We ran r²SCAN+rVV10 with HSE06 band edges on I-42d AgAlSe$_{2}$ (101) deposited on I-42d MgSiAs$_{2}$ (101), coincidence cell 2 (remark: this method missed its lab check) and found that its VBM of AgAlSe$_{2}$ relative to MgSiAs$_{2}$ is -0.15 eV and its CBM of AgAlSe$_{2}$ relative to MgSiAs$_{2}$ is 0.41 eV.
When Pbam PbZrO$_{3}$ (011) deposited on Pna2$_{1}$ BeSiN$_{2}$ (100) is calculated with r²SCAN+rVV10 with HSE06 band edges, the VBM of PbZrO$_{3}$ relative to BeSiN$_{2}$ is 0.09 eV and the CBM of PbZrO$_{3}$ relative to BeSiN$_{2}$ is -2.88 eV.
We ran r²SCAN+rVV10 with HSE06 band edges on C2/c Nb$_{2}$O$_{5}$ (100) deposited on Immm CsO (011) and found that its VBM of Nb$_{2}$O$_{5}$ relative to CsO is -3.33 eV and its CBM of Nb$_{2}$O$_{5}$ relative to CsO is -2.45 eV.
We ran r²SCAN+rVV10 with HSE06 band edges on F-43m BeSe (100) deposited on P6$_{3}$mc BeO (10-10) and found that its VBM of BeSe relative to BeO is 3.90 eV and its CBM of BeSe relative to BeO is -2.36 eV.
We ran r²SCAN+rVV10 with HSE06 band edges on Fd-3m La$_{2}$Zr$_{2}$O$_{7}$ (110) deposited on P2$_{1}$/m Bi$_{2}$In$_{4}$S$_{9}$ (001) and found that its VBM of La$_{2}$Zr$_{2}$O$_{7}$ relative to Bi$_{2}$In$_{4}$S$_{9}$ is -1.63 eV and its CBM of La$_{2}$Zr$_{2}$O$_{7}$ relative to Bi$_{2}$In$_{4}$S$_{9}$ is 1.61 eV.
When I4/mcm TlSe (110) deposited on R-3m MgAl$_{2}$Se$_{4}$ (0001) is calculated with r²SCAN+rVV10 with HSE06 band edges, the VBM of TlSe relative to MgAl$_{2}$Se$_{4}$ is 0.97 eV and the CBM of TlSe relative to MgAl$_{2}$Se$_{4}$ is -0.46 eV.
We ran r²SCAN+rVV10 with HSE06 band edges on P2$_{1}$/c As$_{2}$S$_{3}$ (010) deposited on R-3c Ba$_{3}$W$_{2}$O$_{9}$ (01-12) and found that its VBM of As$_{2}$S$_{3}$ relative to Ba$_{3}$W$_{2}$O$_{9}$ is 0.74 eV and its CBM of As$_{2}$S$_{3}$ relative to Ba$_{3}$W$_{2}$O$_{9}$ is -1.48 eV.
When P6$_{3}$/mmc MoSe$_{2}$ (0001) deposited on C2/c Y$_{2}$SiO$_{5}$ (20-1) is calculated with r²SCAN+rVV10 with HSE06 band edges, the VBM of MoSe$_{2}$ relative to Y$_{2}$SiO$_{5}$ is 1.80 eV and the CBM of MoSe$_{2}$ relative to Y$_{2}$SiO$_{5}$ is -3.35 eV.
When F-43m AgI(110) on P-4m2 InGaSb2(112) [zincblende (110)], fit 2 is calculated with HSE06 (remark: not checked against measurements), the VBM of AgI relative to InGaSb$_{2}$ is -1.22 eV and the CBM of AgI relative to InGaSb$_{2}$ is 0.94 eV.
When P-4m2 Si$_{3}$Ge (112) [diamond structure (110)] deposited on Pnma PrScO$_{3}$ (100) is calculated with r²SCAN+rVV10 with HSE06 band edges (remark: 4f levels left out), the VBM of Si$_{3}$Ge relative to PrScO$_{3}$ is 3.73 eV and the CBM of Si$_{3}$Ge relative to PrScO$_{3}$ is -1.51 eV.
When F-43m AlAs (110) deposited on P-4m2 AlInP$_{2}$ (100) [zincblende (110)], coincidence cell 2 is calculated with HSE06 (remark: not checked against measurements), the VBM of AlAs relative to AlInP$_{2}$ is 0.15 eV and the CBM of AlAs relative to AlInP$_{2}$ is -0.06 eV.
We ran HSE06 on Pnma CaSnO$_{3}$ (001) deposited on Pm-3m BaSnO$_{3}$ (110) (remark: this method missed its lab check) and found that its VBM of CaSnO$_{3}$ relative to BaSnO$_{3}$ is -0.02 eV and its CBM of CaSnO$_{3}$ relative to BaSnO$_{3}$ is 1.60 eV.
When F-43m BN (110) deposited on Cc Cu$_{2}$GeS$_{3}$ (010) is calculated with r²SCAN+rVV10 with HSE06 band edges, the VBM of BN relative to Cu$_{2}$GeS$_{3}$ is -2.23 eV and the CBM of BN relative to Cu$_{2}$GeS$_{3}$ is 2.33 eV.
We ran r²SCAN+rVV10 with HSE06 band edges on Fm-3m NaI(100) on I-42m Cu2ZnGeS4(001) and found that its VBM of NaI relative to Cu$_{2}$ZnGeS$_{4}$ is -1.28 eV and its CBM of NaI relative to Cu$_{2}$ZnGeS$_{4}$ is 1.53 eV.
We ran r²SCAN+rVV10 with HSE06 band edges on Fd-3m Gd2Ti2O7(100) on I222 Ag2BaSnS4(001) (remark: 4f levels left out) and found that its VBM of Gd$_{2}$Ti$_{2}$O$_{7}$ relative to Ag$_{2}$BaSnS$_{4}$ is -2.33 eV and its CBM of Gd$_{2}$Ti$_{2}$O$_{7}$ relative to Ag$_{2}$BaSnS$_{4}$ is 0.84 eV.
We ran r²SCAN+rVV10 with HSE06 band edges on monoclinic ZrSe₃(001)/orthorhombic Ag₂BaSnSe₄(100) and found that its VBM of ZrSe$_{3}$ relative to Ag$_{2}$BaSnSe$_{4}$ is -0.83 eV and its CBM of ZrSe$_{3}$ relative to Ag$_{2}$BaSnSe$_{4}$ is -0.76 eV.
When P31c Ge$_{3}$N$_{4}$ (10-10) deposited on Fm-3m GeTe (110) is calculated with r²SCAN+rVV10 with HSE06 band edges, the VBM of Ge$_{3}$N$_{4}$ relative to GeTe is -1.81 eV and the CBM of Ge$_{3}$N$_{4}$ relative to GeTe is 1.73 eV.
When Pm-3m ScF3(110) on P-3m1 HfS2(0001) is calculated with r²SCAN+rVV10 with HSE06 band edges, the VBM of ScF$_{3}$ relative to HfS$_{2}$ is -5.51 eV and the CBM of ScF$_{3}$ relative to HfS$_{2}$ is 1.44 eV.
When Fd-3m Si (110) deposited on Pnma GeSe (001) is calculated with r²SCAN+rVV10 with HSE06 band edges, the VBM of Si relative to GeSe is 0.07 eV and the CBM of Si relative to GeSe is -0.15 eV.
When R-3c Fe$_{2}$O$_{3}$ (01-12) deposited on Pnma GdScO$_{3}$ (110) is calculated with r²SCAN+rVV10 with HSE06 band edges (remark: 4f levels left out), the VBM of Fe$_{2}$O$_{3}$ relative to GdScO$_{3}$ is 0.06 eV and the CBM of Fe$_{2}$O$_{3}$ relative to GdScO$_{3}$ is -2.78 eV.
We ran r²SCAN+rVV10 with HSE06 band edges on P6$_{3}$mc BeO (10-10) deposited on R-3c Ga$_{2}$O$_{3}$ (10-11) and found that its VBM of BeO relative to Ga$_{2}$O$_{3}$ is 0.33 eV and its CBM of BeO relative to Ga$_{2}$O$_{3}$ is 5.29 eV.
When Cmcm TlI (001) deposited on F-43m SiGe (110) is calculated with r²SCAN+rVV10 with HSE06 band edges, the VBM of TlI relative to SiGe is -1.36 eV.
We ran r²SCAN+rVV10 with HSE06 band edges on P4$_{2}$/m PdS (001) deposited on Fm-3m LuN (100) and found that its VBM of PdS relative to LuN is -0.66 eV and its CBM of PdS relative to LuN is -0.84 eV.
We ran r²SCAN+rVV10 with HSE06 band edges on I-4 Hg$_{2}$GeSe$_{4}$ (001) deposited on Fm-3m NaCl (100) and found that its VBM of Hg$_{2}$GeSe$_{4}$ relative to NaCl is 2.30 eV and its CBM of Hg$_{2}$GeSe$_{4}$ relative to NaCl is -3.26 eV.
When I-42d CaGeN2(101) on P63mc BeO(10-10) is calculated with r²SCAN+rVV10 with HSE06 band edges, the VBM of CaGeN$_{2}$ relative to BeO is 3.21 eV and the CBM of CaGeN$_{2}$ relative to BeO is -2.38 eV.
When P6$_{3}$/mmc SrIn$_{2}$P$_{2}$ (0001) deposited on P2/c InNbO$_{4}$ (010) is calculated with r²SCAN+rVV10 with HSE06 band edges, the VBM of SrIn$_{2}$P$_{2}$ relative to InNbO$_{4}$ is 3.57 eV and the CBM of SrIn$_{2}$P$_{2}$ relative to InNbO$_{4}$ is -0.30 eV.
When I41/amd ZrSiO4(100) on F-43m AlSb(110) is calculated with r²SCAN+rVV10 with HSE06 band edges, the VBM of ZrSiO$_{4}$ relative to AlSb is -4.53 eV and the CBM of ZrSiO$_{4}$ relative to AlSb is 0.41 eV.
When F-43m InSb (110) deposited on Pnnm PtO$_{2}$ (110) is calculated with r²SCAN+rVV10 with HSE06 band edges, the VBM of InSb relative to PtO$_{2}$ is 1.12 eV and the CBM of InSb relative to PtO$_{2}$ is -0.91 eV.
We ran r²SCAN+rVV10 with HSE06 band edges on R-3m NaN$_{3}$ (01-12) deposited on P-3m1 La$_{2}$O$_{3}$ (01-11) and found that its VBM of NaN$_{3}$ relative to La$_{2}$O$_{3}$ is -0.50 eV and its CBM of NaN$_{3}$ relative to La$_{2}$O$_{3}$ is -0.54 eV.
We ran r²SCAN+rVV10 with HSE06 band edges on P-4m2 CdZnTe2(001) [zincblende (100)] on I4/mmm Ba2SnO4(001) and found that its VBM of CdZnTe$_{2}$ relative to Ba$_{2}$SnO$_{4}$ is 2.22 eV and its CBM of CdZnTe$_{2}$ relative to Ba$_{2}$SnO$_{4}$ is -0.67 eV.
We ran r²SCAN+rVV10 with HSE06 band edges on Fm-3m LaN (100) deposited on P6$_{3}$mc BeO (10-10) and found that its VBM of LaN relative to BeO is 3.77 eV and its CBM of LaN relative to BeO is -5.18 eV.
We ran r²SCAN+rVV10 on I-42d ZnSnP$_{2}$ (100) deposited on I-42d MgSiAs$_{2}$ (001), coincidence cell 3 (remark: not checked against measurements) and found that its VBM of ZnSnP$_{2}$ relative to MgSiAs$_{2}$ is 0.12 eV and its CBM of ZnSnP$_{2}$ relative to MgSiAs$_{2}$ is -0.03 eV.